Calculations on a nearest-neighbor Ca_Ga–V_N pair in hexagonal GaN (charge +2) with r2SCAN meta-GGA (remark: the vacancy's electrons may be shared out unevenly) yield a Q_N (Bader, single atom at r = 3.9 Å from the defect centre) of -1.58 e.

With r2SCAN meta-GGA, we obtain for a nearest-neighbor Be_B–V_N pair in h-BN (at the measured lattice, charge 0) (remark: the vacancy's electrons may be shared out unevenly) a Q_N (Bader, single atom at r = 3.4 Å from the defect centre) of -2.22 e, a Q_B (Bader, single atom at r = 3.6 Å from the defect centre) of 2.23 e and a Q_N (Bader, single atom at r = 3.7 Å from the defect centre) of -2.22 e.